First-principles data

[DFT-PBEsol] CrBi2S2Te2, sheet: mean density of states in a window of roughly ±0.2 eV centred on EF = 0.553 states/eV per atom, spin polarization near the Fermi level = 99.94 %, maximum local spin moment = 3.337 μ_B
[DFT-PBEsol] H2CoO2 (space group Cm): mean density of states in a window of roughly ±0.2 eV centred on EF = 0.507 states/eV per atom, spin polarization near the Fermi level = -82.44 %, maximum local spin moment = 2.587 μ_B
[DFT (LDA)] AgAuCuSn (space group P3m1), -2% biaxial strain in the (0001) plane: mean density of states in a window of roughly ±0.2 eV centred on EF = 0.413 states/eV per atom, mean carrier speed at the Fermi energy = 9.004 10⁵ m/s
[DFT-PBE] Ta3NbCN3 (space group Cm), at 3 GPa: mean density of states in a window of roughly ±0.2 eV centred on EF = 0.322 states/eV per atom
[LDA (VWN)] Ni3Cu3Sn2 (space group R3m): mean density of states in a window of roughly ±0.2 eV centred on EF = 0.454 states/eV per atom
[DFT-PBEsol] RuRh3Co2 (space group C2/m): mean density of states in a window of roughly ±0.2 eV centred on EF = 1.452 states/eV per atom, spin polarization near the Fermi level = 1.88 %, maximum local spin moment = 1.156 μ_B
[DFT-r2SCAN] selenium (Se) (space group Pm-3m): mean density of states in a window of roughly ±0.2 eV centred on EF = 0.466 states/eV per atom, mean carrier speed at the Fermi energy = 16.55 10⁵ m/s
[MS2] gupeiite (triiron silicide): mean density of states in a window of roughly ±0.2 eV centred on EF = 0.671 states/eV per atom, mean carrier speed at the Fermi energy = 1.619 10⁵ m/s, spin polarization near the Fermi level = 74.64 %, maximum local spin moment = 2.425 μ_B [experimental value: ordered moment = 2.23 μB (DO3, for Fe, D site, 8 nearest Fe neighbours, neutron diffraction)]